First-principles data

Q: What does r2SCAN ΔSCF on HSE06 geometries give for the mean line of the regular As atoms inside the GaAs in a stack of pseudomorphic Al0.25Ga0.75As on GaAs(001) (remark: one small model of the interface; the alloy is an ordered stand-in)?
A: The difference of the As 3d binding energy from that of gaseous AsH3 (the solid's counted from the valence band maximum of GaAs, and the gas's from the vacuum level) is -8.27 eV.

Q: What does r2SCAN ΔSCF on HSE06 geometries give for the mean line of the regular As atoms inside the GaAs in a stack of HfO2 on GaAs(110) (remark: one small model of the interface)?
A: The difference of the As 3d binding energy from that of gaseous AsH3 (the solid's counted from the valence band maximum of GaAs, and the gas's from the vacuum level) is -8.25 eV.

Task: estimate the HSE06 ΔSCF result for the mean line of the regular As atoms inside the GaAs in a stack of pseudomorphic In$_{0.5}$Ga$_{0.5}$P/GaAs(001) (remark: one small model of the interface; the alloy is an ordered stand-in).
Answer: difference of the As 3d binding energy from that of gaseous AsH3 (the solid's counted from the valence band maximum of GaAs, and the gas's from the vacuum level) -8.40 eV

Task: estimate the PBEsol ΔSCF on HSE06 geometries result for the mean line of the regular As atoms inside the In0.5Ga0.5As in a stack of Al$_{2}$O$_{3}$ film on a cation-terminated (001) In$_{0.5}$Ga$_{0.5}$As substrate (remark: one small model of the interface; the alloy is an ordered stand-in).
Answer: difference of the As 3d binding energy from that of gaseous AsH3 (the solid's counted from the valence band maximum of In0.5Ga0.5As, and the gas's from the vacuum level) -8.00 eV

Task: estimate the PBEsol ΔSCF on HSE06 geometries result for the mean line of the regular As atoms inside the GaAs in a stack of pseudomorphic AlAs/GaAs(001) (remark: one small model of the interface).
Answer: difference of the As 3d binding energy from that of gaseous AsH3 (the solid's counted from the valence band maximum of GaAs, and the gas's from the vacuum level) -7.93 eV